Within r2SCAN+rVV10, the reaction N-H* + Hf(NMe2)4 → N-Hf(NMe2)3* + HNMe2 (Hf(NMe2)4 = tetrakis(dimethylamido)hafnium) at a full inhibitor layer of hexafluoroacetylacetone (enol) (bound by Hhfac + NH2* → C5HO2F6* + NH3; 1.7 per nm²), less one molecule per cell, on amorphous Si3N4 with 4.3 NH2 and 4.3 NH per nm² (1.16 nm² cell) (remark: one patch of a glass that a learned potential made; the slab has a lower form) is found to have a shorter reacting H-N distance at the transition state of 1.26 Å, a longer active H-N distance in the transition state of 1.36 Å, a shorter reacting Hf-N distance at the transition state of 2.23 Å and a longer active Hf-N distance in the transition state of 2.44 Å.